Calculated properties

SrSiTeO6 (P312); r2SCAN; net magnetization 0.0 μ_B/atom